Computed values

crystal & symmetry & theory & remark & net magnetic moment [μB per atom] \\
\hline
Ac3AsSe3 & R3c & r2SCAN & - & 0.00 \\
LaZr4(CN2)2N5 & R3m & r2SCAN & - & 0.00 \\
MgZn(NH2)2F2 & P2_1 & HSE06 & - & 0.00 \\
Ba2ZrTiO6 (barium zirconium titanium oxide) & R-3m & HSE06 & - & 0.00 \\
GeSi6N4 & P2_1 & r2SCAN & - & 0.00 \\
Nb2WSe2S4 & Cm & optB86b-vdW & - & 0.00 \\
Ca3N4 (calcium nitride) & P-1 & r2SCAN & - & 0.00 \\
Cu3NbO4 & I-42m & r2SCAN & - & 0.00 \\
Hf3TaC4 & C2/m & r2SCAN & - & 0.00 \\
Ca15Sn16OsO48 (calcium tin osmium oxide) & R3 & B3LYP & - & 0.00 \\
B6PoO12 & R-3 & r2SCAN & - & 0.00 \\
NaSr3Mn4O12 (sodium strontium manganese oxide) & P-3m1 & r2SCAN & - & 0.00 \\
ThZr2N4 (thorium zirconium nitride) & Pnma & HSE06 & - & 0.00 \\
Ac2CoSi (actinium cobalt silicide) & P6_3/mmc & r2SCAN+rVV10 & the magnetic order is undecided & 0.05 \\
CaAlBO4 & I-4 & r2SCAN & - & 0.00 \\
Zn3MoO6 & P-421m & r2SCAN+rVV10 & - & 0.00 \\
CsGa(NH2)F3 & P2_12_12_1 & HSE06 & - & 0.00 \\
Ta2Ru3Hg2 intermetallic & I4/mmm & r2SCAN & - & 0.00 \\
LiGdAg3Ir3(SO4)8 & C2 & r2SCAN & the magnetic order is undecided & 0.15 \\
RhAuSn2 & P21/m & r2SCAN & - & 0.00 \\
Ca2Zr3O8 (calcium zirconium oxide) & C2/m & HSE06 & - & 0.00 \\
BiP9 & P21/m & r2SCAN & - & 0.00 \\
ScRhO3 (scandium rhodium oxide) & R-3 & r2SCAN & - & 0.00 \\
Sc5In7Pb8 intermetallic & I4/m & r2SCAN & - & 0.00 \\
NaDyS2 (sodium dysprosium sulfide) & R-3m & r2SCAN+rVV10 & 4f moments left out & 0.00 \\
Sr2Dy2Cu4Mg2S9 & C2/m & r2SCAN & 4f moments left out & 0.00 \\
TlAg15Mg8Ge8Se32 & P-4 & HSE06 & - & 0.00 \\
InGa6Sb29 & P3m1 & r2SCAN+rVV10 & - & 0.00 \\
In4Nb7Mo5O24 (indium niobium molybdenum oxide) & Cm & r2SCAN & the magnetic order is undecided & 0.03 \\
Ti2Fe4BeAl intermetallic & P4/mmm & r2SCAN & - & 0.72 \\
MgHfBr6 & P-31c & r2SCAN+rVV10 & - & 0.00 \\
Ac3O4 (actinium oxide) & P-31m & r2SCAN & - & 0.00 \\